Simulation summary

Si (Fd-3m), ordered alloy with B on 1 of 8 Si sites, neutral Si7B cell of symmetry P-43m, in tension along [111], other stresses relaxed
functional: r2SCAN
Si-B bond length (most elongated bond of this type) under a tensile strain of 12.5%: 2.261 Å
Si-B bond length (most elongated bond of this type) under a tensile strain of 15%: 2.343 Å
Si-B bond length (most elongated bond of this type) under a tensile strain of 17.5%: 2.478 Å
Si-B bond length (most elongated bond of this type) under a tensile strain of 18.2%: 2.538 Å
Si-B bond length (most elongated bond of this type) under a tensile strain of 18.8%: 2.574 Å
Si-B bond length (most elongated bond of this type) under a tensile strain of 19.4%: 2.656 Å